First-principles data

Cu_Mo defect 3.1 Å beneath the Si-terminated surface of tetragonal MoSi2(112) by BEEF-vdW on rescaled rev-vdW-DF2 geometries (remark: the same calculation in rev-vdW-DF2 missed its lab check on pure metals) -> E_f(Cu_Mo) with respect to solid Cu and Mo 2.47 eV, energy change on moving the impurity to this site from an equivalent site 5.0 Å below the surface -0.48 eV
(111) slab in vacuum with 5 cation layers cleaved from bulk cubic ZrO2 (space group P-43m), at -1.5% biaxial strain, bare, held to its symmetry by r2SCAN+rVV10 (remark: not checked against measurements; keeps its phase only while its symmetry is held; the k-mesh can miss a band edge) -> electron affinity χ of the positively poled surface, referenced to the bulk conduction band minimum 3.05 eV, electron affinity from the bulk CBM at the negative polar surface 3.13 eV
clean W(110), reaction [C5H7O2]* + HfCp2Me2 → Me* + [C5H7O2]Hf(C5H5)2Me* (HfCp2Me2 = bis(cyclopentadienyl)dimethylhafnium) at a full inhibitor layer of acetylacetone (enol) (bound by Hacac → C5H7O2* + ½ H2; 2.7 per nm²), 1.48 nm² of surface per supercell by r2SCAN+rVV10 (remark: an unconfirmed saddle) -> dTS(Hf–O), reacting atoms 2.24 Å, dTS(Hf–C), reacting atoms 2.72 Å, dTS(C–W), reacting atoms 3.04 Å
gaseous Ga(OiPr)2, name: diisopropoxogallium by ωB97X-D3(BJ) -> zero point energy (ZPE) 5.356 eV
clean Ru(0001), reaction Ru(tmm)(CO)3 → C7H5O3Ru* + H* (by C-H scission; Ru(tmm)(CO)3 = tricarbonyl(trimethylenemethane)ruthenium) at a full inhibitor layer of methanesulfonic acid (bound by MeSO3H → CH3SO3* + ½ H2; 5.7 per nm²), less one molecule per cell,, 1.57 nm² of surface per supercell by optB88-vdW//r2SCAN+rVV10 (remark: not checked against measurements; the inhibitors move aside, over an unknown barrier) -> energy of the transition state with respect to the separated reactants 1.68 eV, barrier height measured from the adsorbed state 2.47 eV, ETS(inhibited) − ETS(uninhibited), each at its best site 4.40 eV, reaction energy before product desorption, relative to the separated reactants 1.22 eV
gaseous hexafluorobutadiene (C4F6), C atom (bonded to 2 C and F; one of 2 alike), free molecule by r2SCAN on r2SCAN+rVV10 geometries -> net Bader charge of the carbon atom in the ground state 0.75 e, Bader charge of C with the core hole (hole charge included) -0.53 e
hydrogen-passivated Si(100)-2×1 surface with one H bonded to each dimer Si atom, reaction Si-H* + Si2Cl6 → Si-Cl* + SiH(SiCl3)Cl2 (ligand's swap with surface hydrogen; SiCl3 = trichlorosilyl), simulation box cross-sectional area: 1.18 nm2 by transition-state theory on rev-vdW-DF2//r2SCAN+rVV10 (remark: not checked against measurements) -> common logarithm of the reaction rate in s⁻¹ per open site under 1 Torr of reactant gas at 100 °C -11.5, common logarithm of the reaction rate in s⁻¹ per open site under 1 Torr of reactant gas at 200 °C -9.0, common logarithm of the reaction rate in s⁻¹ per open site under 1 Torr of reactant gas at 300 °C -7.3, common logarithm of the reaction rate in s⁻¹ per open site under 1 Torr of reactant gas at 400 °C -6.1, common logarithm of the rate coefficient in s⁻¹ for reaction from the adsorbed state at T = 100 °C -5.3, common logarithm of the rate coefficient in s⁻¹ for reaction from the adsorbed state at T = 200 °C -1.5
gaseous SiHCl2Br, name: bromodichlorosilane by ωB97M-V//ωB97X-D3(BJ) -> change in cation energy upon geometry optimization from the neutral structure -0.49 eV